Calculated properties

We ran rev-vdW-DF2 on the reaction Ti(N(CH3)2)3Cp(NH)* → Ti(N(CH3)2)3(Cp)* + NH* on N/Ti-terminated TiN(100) (remark: a much lower path may exist) and found that its Ti–N distance in the transition state, breaking bond is 3.15 Å, its TS imaginary mode frequency with a frozen slab (absolute value) is 44 cm-1, its q_Bader(ads) at the TS is -1.09 e and its zero-point energy contribution to the forward activation barrier is -0.14 eV.